{"formula": "barium titanate (110) [P4mm]/manganese(II) fluoride (110) [P42/mnm] junction, coincidence cell 2", "xc": "r2SCAN+rVV10", "ideal work of separation (W_sep) [J/m²]": 1.42, "minimum interfacial distance [angstrom]": 1.98, "interface dipole potential [eV]": -0.705}
{"formula": "InNY3", "sg": "Pm-3m", "xc": "r2SCAN meta-GGA", "bulk modulus K [GPa]": 92}
{"formula": "F-43m GaN(110) on P63/mmc BaAgSb(10-10)", "xc": "r2SCAN+rVV10 with HSE06 band edges", "valence band offset ΔEv (positive if lower in BaAgSb) [eV]": -2.72, "conduction band offset ΔEc (positive if lower in BaAgSb) [eV]": -0.0670}
{"formula": "rubidium calcium fluoride (110) [Pm-3m]/yttrium scandate (100) [Pnma] junction", "xc": "r2SCAN+rVV10", "ideal work of separation (W_sep) [J/m²]": 1.29, "minimum interfacial distance [angstrom]": 2.06, "interface dipole potential [eV]": -0.941}
{"formula": "I4/mmm TiAl3(001) on Fm-3m ScAs(100), fit 2", "xc": "r2SCAN+rVV10", "ideal work of separation (W_sep) [J/m²]": 2.13, "minimum interfacial distance [angstrom]": 2.51, "work function difference (TiAl3 minus ScAs) [eV]": -0.0293}
{"formula": "beryllium telluride (110) [F-43m] grown on lanthanum oxybromide (001) [P4/nmm]", "xc": "r2SCAN+rVV10 with HSE06 band edges", "valence band offset ΔEv (positive if lower in LaOBr) [eV]": 2.19, "conduction band offset ΔEc (positive if lower in LaOBr) [eV]": -0.455}
{"formula": "gadolinium scandate (001) [Pnma] grown on potassium magnesium fluoride (110) [Pm-3m], coincidence cell 2", "xc": "r2SCAN+rVV10 with HSE06 band edges", "remark": "4f levels left out", "valence band offset ΔEv (positive if lower in KMgF3) [eV]": 3.79, "conduction band offset ΔEc (positive if lower in KMgF3) [eV]": 0.276}
{"formula": "Ruddlesden-Popper Ba2O4Sn", "sg": "I4/mmm", "xc": "r2SCAN meta-GGA", "bulk modulus K [GPa]": 110}